First-principles data

[harmonic transition-state theory on rev-vdW-DF2] the reaction OCHCC(O)O* → CC(O)O* + HCO* on Ir(100) (remark: this method missed its lab check on barriers): log10 of the forward rate constant in s⁻¹ (200 °C) = 1.7, log10 of the forward rate constant in s⁻¹ (300 °C) = 3.7, log10 of the forward rate constant in s⁻¹ (400 °C) = 5.1, log10 of the backward rate constant in s⁻¹ (300 °C, per site at unit coverages) = 4.1
[harmonic transition-state theory on rev-vdW-DF2] HCO* → CH* + O* on Si-terminated HfSi(210) (b < c < a) (remark: this method missed its lab check on barriers): log10 of the forward rate constant in s⁻¹ (200 °C) = 6.1, log10 of the forward rate constant in s⁻¹ (300 °C) = 7.3, log10 of the forward rate constant in s⁻¹ (400 °C) = 8.2, log10 of the backward rate constant in s⁻¹ (300 °C, per site at unit coverages) = -6.8
[harmonic transition-state theory on rev-vdW-DF2] the reaction AlCl3* → AlCl2* + Cl* on Al-terminated θ-CuAl2(001) precovered with 2.2 hfac per nm², 1.83 nm² cell, hfac: hexafluoroacetylacetonate (remark: this method missed its lab check on clean surfaces' barriers; the layer rearranges into a lower form than its reference; the surface itself rearranges; counts from the reactant's rearranged layer; the search may have missed a lower arrangement of the layer; may be too fast, as any rise to the separated fragments isn't counted): log10 of the forward rate constant in s⁻¹ (200 °C) = 9.1, log10 of the forward rate constant in s⁻¹ (300 °C) = 9.8, log10 of the forward rate constant in s⁻¹ (400 °C) = 10.2
[harmonic transition-state theory on r²SCAN+rVV10//rev-vdW-DF2] the reaction SiN(C(CH3)(NCH(CH3)2))(CH(CH3)2)* → iPr-amd* + Si* on Ni/Si-terminated NiSi(010) (axes b < a < c), iPr-amd: N,N'-diisopropylacetamidinate (remark: the same calculation in rev-vdW-DF2 missed its lab check on barriers; the surface itself rearranges): log10 of the forward rate constant in s⁻¹ (200 °C) = 7.6, log10 of the forward rate constant in s⁻¹ (300 °C) = 8.4, log10 of the forward rate constant in s⁻¹ (400 °C) = 9.0, log10 of the backward rate constant in s⁻¹ (300 °C, per site at unit coverages) = 5.3
[harmonic transition-state theory on r²SCAN+rVV10//rev-vdW-DF2] SiH3N(CH3)2* → N(CH3)2* + SiH3* on I-precovered, Si-terminated Mo3Si(110) (5.9 I/nm²), 1.35 nm² surface supercell (remark: the same calculation in rev-vdW-DF2 missed its lab check on clean surfaces' barriers; the layer rearranges into a higher form than its reference, and a lower one may exist; may be too fast, as any rise to the separated fragments isn't counted): log10 of the forward rate constant in s⁻¹ (200 °C) = -15.4, log10 of the forward rate constant in s⁻¹ (300 °C) = -11.1, log10 of the forward rate constant in s⁻¹ (400 °C) = -8.0, log10 of the reaction probability per collision from the gas (300 °C, if the layer doesn't block it) = -24.0
[harmonic transition-state theory on rev-vdW-DF2] dissociation of adsorbed AlH(CH3)2 into Al(CH3)2* and H* on the Al/Sc-terminated (111) surface of Al3Sc at a Cp precoverage of 3.0 nm⁻², 2.03 nm² surface supercell (remark: this method missed its lab check on clean surfaces' barriers; the surface itself rearranges; may include a further rebuilding of the surface): log10 of the forward rate constant in s⁻¹ (200 °C) = 12.3, log10 of the forward rate constant in s⁻¹ (300 °C) = 12.4, log10 of the forward rate constant in s⁻¹ (400 °C) = 12.4, log10 of the backward rate constant in s⁻¹ (300 °C, per site at unit coverages) = 10.5, log10 of the reaction probability per collision from the gas (300 °C, if the layer doesn't block it) = 0.0
[harmonic transition-state theory on RPBE//rev-vdW-DF2] reaction cyclo[C(CC)CHCHCHCH]* → CHCHCHCHCCC* on Mo(110) precovered with 10.7 O per nm², 1.12 nm² surface supercell (remark: the layer rearranges into a higher form than its reference, and a lower one may exist; the layer has a lower arrangement that the search missed; the barrier may be far too high, as the path may not begin at the reactant's lowest pose): log10 of the forward rate constant in s⁻¹ (200 °C) = -2.7, log10 of the forward rate constant in s⁻¹ (300 °C) = 0.1, log10 of the forward rate constant in s⁻¹ (400 °C) = 2.1, log10 of the backward rate constant in s⁻¹ (300 °C) = 4.1
[harmonic transition-state theory on r²SCAN+rVV10//rev-vdW-DF2] reaction SiH3CH3* → CH3* + SiH3* on Si-terminated PtSi(011) (axes b < a < c) precovered with 4.4 PF3 per nm², 1.58 nm² surface supercell (remark: the same calculation in rev-vdW-DF2 missed its lab check on clean surfaces' barriers; the layer rearranges into a lower form than its reference; counts from the reactant's rearranged layer; the search may have missed a lower arrangement of the layer): log10 of the forward rate constant in s⁻¹ (200 °C) = -0.9, log10 of the forward rate constant in s⁻¹ (300 °C) = 1.0, log10 of the forward rate constant in s⁻¹ (400 °C) = 2.4
[harmonic transition-state theory on optB88-vdW//rev-vdW-DF2] the reaction Rh(EtCp)(chd)* → Rh(chd)* + (EtCp)* on Rh(211) precovered with 7.9 O per nm², 1.78 nm² cell, chd: 1,3-cyclohexadiene (remark: the same calculation in rev-vdW-DF2 missed its lab check on clean surfaces' barriers; the layer rearranges into a higher form than its reference, and a lower one may exist; an adsorbate's ring lies on the surface, and has nearly left its metal; a lower path may have been missed; may be too fast, as any rise to the separated fragments isn't counted): log10 of the forward rate constant in s⁻¹ (200 °C) = 7.0, log10 of the forward rate constant in s⁻¹ (300 °C) = 8.1, log10 of the forward rate constant in s⁻¹ (400 °C) = 8.9
[harmonic transition-state theory on r²SCAN+rVV10//rev-vdW-DF2] Zn(C2H5)–acac bond cleavage in Zn(C2H5)(acac)*, leaving Zn(C2H5)* and acac*, on Pt(111), acac: acetylacetonate (remark: the same calculation in rev-vdW-DF2 missed its lab check on barriers; a bond is so stretched that an adsorbate may be little more than its pieces; a pose with a barely broken bond is lower): log10 of the forward rate constant in s⁻¹ (200 °C) = 4.8, log10 of the forward rate constant in s⁻¹ (300 °C) = 6.6, log10 of the forward rate constant in s⁻¹ (400 °C) = 7.8
[harmonic transition-state theory on rev-vdW-DF2] cyclo[CH(SiH2)CHCHCHCH]* → cyclo[CH(SiH)CHCHCHCH]* + H* on the Si/Ti-terminated C54-TiSi2(131) surface (axes a < b < c) (remark: this method missed its lab check on barriers; an adsorbate has partly split): log10 of the forward rate constant in s⁻¹ (200 °C) = 9.1, log10 of the forward rate constant in s⁻¹ (300 °C) = 9.8, log10 of the forward rate constant in s⁻¹ (400 °C) = 10.3
[harmonic transition-state theory on RPBE//rev-vdW-DF2] reaction Ru(C2H5)Cp(CO)2* + O* → Ru(C2H4)Cp(CO)2* + OH* on Ru(0001) precovered with 7.5 O per nm², 1.59 nm² surface supercell (remark: an adsorbed state may be short-lived; may be too fast, as any rise to the separated fragments isn't counted): log10 of the forward rate constant in s⁻¹ (200 °C, per site at unit coverages) = -8.9, log10 of the forward rate constant in s⁻¹ (300 °C, per site at unit coverages) = -5.0, log10 of the forward rate constant in s⁻¹ (400 °C, per site at unit coverages) = -2.3
[harmonic transition-state theory on RPBE//rev-vdW-DF2] cyclo[C(CH3)N(CH3)SiHN(CH3)]* ring-opening to SiHN(C(CH3)(NCH3))(CH3)* over Co(0001) (remark: DFT didn't follow the whole path): log10 of the forward rate constant in s⁻¹ (200 °C) = 10.3, log10 of the forward rate constant in s⁻¹ (300 °C) = 10.8, log10 of the forward rate constant in s⁻¹ (400 °C) = 11.1, log10 of the backward rate constant in s⁻¹ (300 °C) = 7.4
[harmonic transition-state theory on optB88-vdW//rev-vdW-DF2] reaction cyclo[C(CH3)CH(SiI2)CHCHCH]* → (MeCp)* + SiI2* on Sc/Si-terminated ScSi(010) (axes c < a < b) (remark: the same calculation in rev-vdW-DF2 missed its lab check on barriers; a reactant or product has no intact minimum): log10 of the forward rate constant in s⁻¹ (200 °C) = 8.6, log10 of the forward rate constant in s⁻¹ (300 °C) = 9.4, log10 of the forward rate constant in s⁻¹ (400 °C) = 9.9
[harmonic transition-state theory on r²SCAN+rVV10//rev-vdW-DF2] reaction Si2H6* → 2 SiH3* on Co/Si-terminated CoSi(100) precovered with 1.3 iPr-amd per nm², 1.56 nm² cell, iPr-amd: N,N'-diisopropylacetamidinate (remark: the same calculation in rev-vdW-DF2 missed its lab check on clean surfaces' barriers; it may split as it lands; the barrier may be too high, as the path starts above the reactants' lowest state; the slab's lower magnetic state isn't used): log10 of the forward rate constant in s⁻¹ (200 °C) = -0.2, log10 of the forward rate constant in s⁻¹ (300 °C) = 2.1, log10 of the forward rate constant in s⁻¹ (400 °C) = 3.7
[harmonic transition-state theory on rev-vdW-DF2] reaction Ti(Cp)* + H* → Ti* + CpH* on Si/Ti-terminated Ti5Si3(0001) (remark: this method missed its lab check on barriers; the program warned about an electronic state; the path's real top is probably higher; only an estimate, as no saddle converged): log10 of the forward rate constant in s⁻¹ (200 °C, per site at unit coverages) = -20.2, log10 of the forward rate constant in s⁻¹ (300 °C, per site at unit coverages) = -14.6, log10 of the forward rate constant in s⁻¹ (400 °C, per site at unit coverages) = -10.6, log10 of the backward rate constant in s⁻¹ (300 °C, per site at unit coverages) = 3.0
[harmonic transition-state theory on r²SCAN+rVV10//rev-vdW-DF2] adsorbed-state dissociation Hf(N(CH3)2)(NH2)* → Hf(NH2)* + N(CH3)2* on HfN(100) terminated by both Hf and N (remark: the same calculation in rev-vdW-DF2 missed its lab check on barriers): log10 of the forward rate constant in s⁻¹ (200 °C) = -6.2, log10 of the forward rate constant in s⁻¹ (300 °C) = -2.8, log10 of the forward rate constant in s⁻¹ (400 °C) = -0.4, log10 of the backward rate constant in s⁻¹ (300 °C, per site at unit coverages) = 6.2
[harmonic transition-state theory on r²SCAN+rVV10//rev-vdW-DF2] H atom transfer from adsorbed AlH(CH3)2Cl to the Al-terminated NiAl(100) surface, leaving Al(CH3)2Cl* (remark: the same calculation in rev-vdW-DF2 missed its lab check on barriers; a bond is so stretched that an adsorbate may be little more than its pieces): log10 of the forward rate constant in s⁻¹ (200 °C) = 6.3, log10 of the forward rate constant in s⁻¹ (300 °C) = 7.5, log10 of the forward rate constant in s⁻¹ (400 °C) = 8.4
[harmonic transition-state theory on optB88-vdW//rev-vdW-DF2] CH3CHCH* → CH3CCH* + H* on Al/Ru-terminated RuAl(110) (remark: the same calculation in rev-vdW-DF2 missed its lab check on barriers; the saddle is mainly another motion than the bond's breaking): log10 of the forward rate constant in s⁻¹ (200 °C) = 7.9, log10 of the forward rate constant in s⁻¹ (300 °C) = 8.7, log10 of the forward rate constant in s⁻¹ (400 °C) = 9.3, log10 of the backward rate constant in s⁻¹ (300 °C, per site at unit coverages) = 1.9
[harmonic transition-state theory on RPBE//rev-vdW-DF2] Al(CH3)F* dissociation to Al(CH3)* + F* on the Al/Rh termination of RhAl(110), Al(CH3)-precovered at 6.9 nm⁻², 1.01 nm² surface supercell (remark: the layer rearranges into a higher form than its reference, and a lower one may exist; an adsorbed state may be short-lived; the saddle has no imaginary mode on a rigid slab; the surface itself rearranges): log10 of the forward rate constant in s⁻¹ (200 °C) = -0.5, log10 of the forward rate constant in s⁻¹ (300 °C) = 1.9, log10 of the forward rate constant in s⁻¹ (400 °C) = 3.7
[harmonic transition-state theory on optB88-vdW//rev-vdW-DF2] the reaction AlH3(N(CH3)3)* → AlH3* + N(CH3)3* on Al-terminated γ-TiAl(110) precovered with 3.7 N(CH3)2 per nm², 1.37 nm² cell (remark: the same calculation in rev-vdW-DF2 missed its lab check on clean surfaces' barriers; the layer rearranges into a higher form than its reference, and a lower one may exist; an adsorbed state may be short-lived; the barrier may be far too high, as the path may not begin at the reactant's lowest pose; the barrier may be far too high, as the top wasn't joined to the reactant; no saddle, as the path falls straight to the products; may be too fast, as any rise to the separated fragments isn't counted): log10 of the forward rate constant in s⁻¹ (200 °C) = 7.0, log10 of the forward rate constant in s⁻¹ (300 °C) = 8.0, log10 of the forward rate constant in s⁻¹ (400 °C) = 8.7
[harmonic transition-state theory on RPBE//rev-vdW-DF2] CHCC(ads) → CCC(ads) + H(ads) on Al/Cu-terminated η2-CuAl(001) in the b < c < a axis setting: log10 of the forward rate constant in s⁻¹ (200 °C) = -9.9, log10 of the forward rate constant in s⁻¹ (300 °C) = -5.8, log10 of the forward rate constant in s⁻¹ (400 °C) = -3.0, log10 of the backward rate constant in s⁻¹ (300 °C, per site at unit coverages) = 6.2
[harmonic transition-state theory on rev-vdW-DF2] step TiI4* + Al* → TiI3* + AlI* on Al-terminated Al3Ti(110) at a pre-existing Al coverage of 17.1 per nm², 1.4 nm² surface supercell (remark: this method missed its lab check on clean surfaces' barriers; an adsorbed state may be short-lived; it may split as it lands; the surface itself rearranges; the layer rearranges into a higher form than its reference, and a lower one may exist; only an estimate, as no saddle converged; may be too fast, as any rise to the separated fragments isn't counted): log10 of the forward rate constant in s⁻¹ (200 °C, per site at unit coverages) = 12.1, log10 of the forward rate constant in s⁻¹ (300 °C, per site at unit coverages) = 12.1, log10 of the forward rate constant in s⁻¹ (400 °C, per site at unit coverages) = 12.2
[harmonic transition-state theory on optB88-vdW//rev-vdW-DF2] SiClF2* → SiClF* + F* on Co/Si-terminated CoSi2(110) (remark: the same calculation in rev-vdW-DF2 missed its lab check on barriers): log10 of the forward rate constant in s⁻¹ (200 °C) = 7.7, log10 of the forward rate constant in s⁻¹ (300 °C) = 8.6, log10 of the forward rate constant in s⁻¹ (400 °C) = 9.3, log10 of the backward rate constant in s⁻¹ (300 °C, per site at unit coverages) = 11.2